With r²SCAN+rVV10, we obtain for aniline adsorbed on hydroxylated α-Al2O3(0001), with 5.1 terminal OH and 5.1 bridging OH per nm² (associative (non-dissociative) adsorption at 0.73 nm⁻²) (remark: at best metastable, as a reacted form is lower in r2SCAN+rVV10; a bond of the surface opens) an E_def(surface) of 1.19 eV, a deformation energy of the adsorbate of 0.27 eV, an interaction energy (E_int) of the distorted fragments, adsorbate and surface of -2.66 eV and a nonlocal dispersion component of E_ads of -0.45 eV.
With r²SCAN+rVV10, we obtain for Pca2₁ Hf0.5Zr0.5O2 with 6.25% Ba on cation sites, compensated by vacancies on 3.12% of O sites ((001) layer, -2% biaxial strain, one quasi-random Hf15Zr15Ba2O62 structure, lowest polarization-inversion path found with no constraint on the path, 32 formula units) a volume per cation site at the transition state of 33.22 Å³ and a calculated band-gap energy (at the transition state) of 4.32 eV.
Calculations on Br impurity at the Σ9 (114)[1-10] symmetric tilt grain boundary in body-centered cubic Mo (replacing the most tightly squeezed molybdenum atom, one solute atom for every 0.84 nm²) with r²SCAN (remark: this method missed its lab check) yield an energy change on moving the solute from a substitutional site in bulk Mo to the segregation site of -1.65 eV.
Calculations on the removal of one surface atom as SiF2(g) on F adsorbed on clean Si(111)-2×2 (adatom and rest-atom structure), 11.7 atoms/nm² (1.53 nm² supercell) with r²SCAN+rVV10 (remark: not checked against measurements; a rebuilt layer, which a real surface needn't reach; an upper bound) yield a ΔE_removal at the most favorable site found, with any ligands drawn from the surface of 2.34 eV.
With r²SCAN+rVV10, we obtain for the etch step (*O)3SiF + ClF3(g) → (*O)2SiF2 + *OClF2 (ClF3 breaking the Si-O back bond) on α-cristobalite SiO2(101) with 4.9 F per nm² (1.63 nm² cell) (remark: charges from the smooth valence density) a total Bader charge of the gas-derived atoms in the adsorbed product state of -0.43 e.
Calculations on an O atom (bonded to 4 In; 3.99 Å from the defect) at interstitial H (charge -1; as a hydroxyl; nearest metals In at 2.6 Å, In at 2.7 Å, In at 2.9 Å, In at 3.2 Å and In at 3.2 Å) in non-crystalline In2O3 with r²SCAN (remark: such values missed their lab check; a learned potential made the glass; metals trap two of the electrons, and in HSE06 such forms are almost never as stable as charge +1; includes a lasting rearrangement of the glass) yield a ¹⁷O NMR quadrupolar coupling parameter C_Q of 3.25 MHz and an asymmetry parameter of the nuclear quadrupole interaction of 0.56.
Calculations on an O atom (neighbours Ga at 1.86 Å (which has 4 O), Zn at 2.05 Å (5 O), Ga at 2.06 Å (3 O), In at 2.36 Å (5 O); 2.63 Å from the defect) at an O vacancy (charge 0; the missing O was bonded to 2 In, 1 Ga and 1 Zn; nearest metals Ga at 1.5 Å, Zn at 2.2 Å, In at 2.3 Å, In at 2.8 Å and Ga at 3.3 Å) in amorphous InGaZnO4 quenched at 270 K/ps with LAK with a full core hole on r²SCAN geometries (remark: such values missed their lab check; a learned potential made the glass) yield an O K-edge absorption onset shift relative to the same atom without the defect of -0.05 eV and an O K-edge NEXAFS centroid shift referenced to the same atom without the defect of -0.30 eV.
With HSE06, we obtain for C on Si's site near the interface of SiO2 on the polar faces of 4H-SiC (model 3) (0.8 Å into the 4H-SiC from interface 1, the Si face, (0001), of 4H-SiC against SiO2, at a site bonded to 3 C + 1 O) (remark: one site in one model) a net spin moment of the cell at charge 0 of 0.00 Bohr magnetons, a d(C–O), shortest bond of the C atom, q = 0 of 1.470 Å and an intrinsic atomic orbital charge, C atom, q = 0 of 0.28 e.
With HSE06, we obtain for Re replacing Si (ReSi) in 4H-SiC (4H polytype, charge +2, spin 1/2, on the quasi-cubic site of Si, about C1 symmetry, nucleus: Re with 4 C at 1.94 to 1.95 Å, part of the defect and with the most spin) (remark: transition-metal guests' couplings missed their lab check; the orbital term is left out, and may be large) an anisotropic ¹⁸⁷Re hyperfine constant b (A∥ = a + 2b) of -166 MHz.
Calculations on Mo-doped Zn2SnO4 (P4122), 12.5% Mo_Sn, 1.5×10²¹ cm⁻³ (periodically doped with neutral impurities, r2SCAN cell parameters from before doping, excluding SOC) with HSE06 on r²SCAN geometries (remark: not checked against measurements) yield a calculated mean energy of the majority-spin in-gap impurity band above the valence band maximum of 1.79 eV, a calculated E_min − E_VBM for the majority-spin impurity band in the gap of 1.70 eV, a calculated majority-spin in-gap impurity band maximum above the valence band edge of 1.88 eV, a filling fraction of the dopant-induced majority-spin band in the gap of 100 %, a Mo character of the majority-spin in-gap impurity band of 71 % and a proportion of the impurity-induced majority-spin gap states on the molybdenum atom's nearest neighbours of 18 %.
Calculations on an O-vacancy center plus extra H in the near-interface region of the GeO2/Ge(001) structure (distance from interface 1 into the amorphous GeO2: 0.4 Å) with HSE06 (remark: one site in one model) yield a net spin moment of the cell at charge +1 of 0.00 Bohr magnetons, a d(H–Ge), shortest bond of the H atom, q = +1 of 1.535 Å and an intrinsic atomic orbital charge, H atom, q = +1 of -0.08 e.
Calculations on Cl_i defect in amorphous In-Ga oxide, cation ratio In:Ga = 1:5 (mean across sites) with HISS + transition-state theory with r²SCAN prefactors (remark: a learned potential made the glass; not checked against measurements; a lower hop is often missed; one hop doesn't show how mobile it is) yield a log10 of the lowest-barrier hop rate per second, charge -1, Cl moving to another site, at 100 °C of -5.3, a log10 of the lowest-barrier hop rate per second, charge -1, Cl moving to another site, at 250 °C of -0.1 and a log10 of the lowest-barrier hop rate per second, charge -1, Cl moving to another site, at 400 °C of 2.8.
With GGA-PBEsol, we obtain for the band of the C-C stretch of CH bonded to two C and Hf (mixed with the bend of CH bonded to two C and Hf; the higher in wavenumber of 2 such; 4 modes per cell) at the reacting site after the step O-H* + HfCp2Cl2 → O-Hf(C5H5)2Cl* + HCl on hydroxylated monoclinic HfO2(-111) slab carrying 2.3 bridging and 2.3 terminal OH groups per square nanometer (1.3 nm² surface cell) (remark: such values missed their lab check in r2SCAN+rVV10; the product may have lower forms) a harmonic vibrational frequency (intensity-weighted average) of 1377 cm⁻¹.
With rev-vdW-DF2, we obtain for CH3 on EtCp-covered Al/Ni-terminated NiAl(110) (3.0 EtCp per nm²) (supercell area of 1.64 nm²) a minimum bond length from adsorbed-species carbon to surface nickel of 2.14 Å, a minimum bond length from adsorbed-species carbon to surface aluminum of 2.37 Å and a maximum C-H bond length within the adsorbate of 1.11 Å.
Calculations on the B–Ca complex (BGa–CaGa) in Ga1 N1 (charge 0, spin 1/2, about Cs symmetry, nucleus: Ga with 4 N at 1.95 Å, 3.46 Å from the atom with the most spin) with PBEsol on HSE06 geometries yield an e²qQ/h for ⁶⁹Ga of 1.55 MHz and a spin density integrated over the atom's Voronoi cell of -0.002 electrons.
With optB88-vdW//rev-vdW-DF2, we obtain for the reaction HCHO* → HCO* + H* on Ru(0001) precovered with 1.3 dmbd per nm² (1.59 nm² cell, dmbd: 2,3-dimethylbutadiene) (remark: not checked against measurements; an adsorbed state may be short-lived) a surface reaction energy ΔE, each adsorbate in its own cell of -0.14 eV.